Crystal	System	Method	Remark	Transition-state Bader charge of the reacting C atom [e]
diamond(100)(2×1) with each dimer atom capped by one H	etch step H2O2(g) → H2O (near the surface, with no covalent bond to it) + O (on a further C and a further H), with the surface's C-H parted (the first reaction of H2O2 near the C-C back bond of (*C)2(*CH)CH), surface area of 1.01 nm² per cell	r2SCAN+rVV10	its electronic state is in doubt	0.01